Ge(111) surface with each topmost Ge atom bonded to one Br atom, etch step Br2(g) → Br (on a further Br) + Br (on the site's neighbour Br and a further Br), with none of the surface's bonds parted (the first reaction of Br2 near the Ge-Ge back bond of (*Ge)3GeBr), 1.25 nm² slab model by r2SCAN+rVV10 (remark: its k-points omit Γ, so the gap may be too wide) -> E_HOMO − E_vac of the slab before reaction -5.82 eV, vacuum-aligned LUMO level of the starting slab -4.51 eV
(101)-oriented alpha-cristobalite SiO₂ with a silanol number of 4.9 OH/nm2 (all single silanols), reaction O-SiH2(SiH3)* + NH3 → O-SiH2(NH2)* + SiH4 (co-reactant's ligand exchange; following O-H* + Si3H8 → O-SiH2(SiH3)* + SiH4; the grafted Si is bonded to one O of the surface), lateral cell size 1.63 nm² by r2SCAN+rVV10 -> post-reaction HOMO level of the slab relative to E_vac (any gaseous by-product removed) -6.45 eV, slab LUMO energy relative to vacuum after the reaction step (any gaseous product removed) -1.46 eV, Δμz per cell (z outward, surface after the step minus surface before, any gaseous product removed) 0.09 e Å
a-Si₃N₄ slab carrying 4.3 F and 4.3 NH per nm² of surface, etch step H(g) → H (on the site's neighbour N), with the surface's Si-N parted (the first reaction of H• near the Si-N back bond of (*N)2SiF2; once the site has reacted with 1 HF), near the site: one N that starts bonded to Si at 1.72, Si at 1.74 and Si at 1.77 Å, 1.16 nm² cell by r2SCAN+rVV10 (remark: one patch of a glass that a learned potential made; one site of one small amorphous model; the surface is metastable, as it has a lower form) -> E_HOMO − E_vac of the slab before reaction -6.28 eV, vacuum-aligned LUMO level of the starting slab -2.10 eV, change in surface-normal dipole per cell at the TS vs. the pre-reaction surface (outward positive) -0.02 e Å, Hirshfeld charge on the reacting N atom at the transition state -0.27 e
otherwise clean AlN(101̄0), reaction In(CH3)2* + H* → InCH3* + CH4(g) (elimination from an adsorbed fragment; the group's CH3 leaves with the other site's H) at two bonded surface atoms (Al-H and N-In(CH3)2), lateral cell size 1.23 nm² by r2SCAN+rVV10 (remark: its k-points omit Γ, so the gap may be too wide; the surface rearranged as it relaxed) -> E_HOMO − E_vac of the slab before the reaction step -5.80 eV, E_LUMO − E_vac of the slab before reaction -2.47 eV
β-Ga₂O₃(010) terminated by 5.8 singly coordinated and 5.8 bridging OH per nm², reaction O-H* + ZnEt2 → O-ZnEt* + C2H6 (first ligand exchange), lateral cell size 1.37 nm² by r2SCAN+rVV10 -> post-reaction HOMO level of the slab relative to E_vac (any gaseous by-product removed) -5.86 eV, slab LUMO energy relative to vacuum after the reaction step (any gaseous product removed) -3.58 eV, Δμz per cell (z outward, surface after the step minus surface before, any gaseous product removed) -0.06 e Å
otherwise hydrogen-covered, 2×1-reconstructed (001) surface of silicon, reaction C3H7* → H* + C3H6(g) (β-hydride elimination; the group's β H atom goes to the Si atom that bore the alkyl) at the two atoms of one dimer (Si-C3H7 and Si-H), lateral cell size 2.36 nm² by r2SCAN+rVV10 (remark: its k-points omit Γ, so the gap may be too wide) -> E_HOMO − E_vac of the slab before the reaction step -5.27 eV, E_LUMO − E_vac of the slab before reaction -3.30 eV, post-reaction HOMO level of the slab relative to E_vac (any gaseous by-product removed) -5.38 eV